DFT results

The initial uptake of dichlorobis(cyclopentadienyl)hafnium with no inhibitor on bare C54-TiSi2(001) vs. a-SiO2 (4.1 OH/nm²) (precursor partial pressure 10 Pa) was studied in transition-state theory on optB88-vdW//r2SCAN+rVV10 (no better than guessing on published processes) (remark: r2SCAN+rVV10 missed its lab check on sticking probabilities; first steps on ideal surfaces, not a film's selectivity; one patch of a glass that a learned potential made; the limits are for a further step that takes 1 s or no time; the reference surface relaxed to a lower form; the slab has a lower form; this approach missed its lab check on selectivity; uptake on SiO2 may be too low; uptake on TiSi2(001) may be too high), where its lower limit of the base-10 logarithm of the rate of uptake on TiSi2(001) relative to that on SiO2 at 150 °C equals 0.0 and its upper limit of the base-10 logarithm of the uptake rate on TiSi2(001) relative to SiO2 at 150 °C equals 1.1.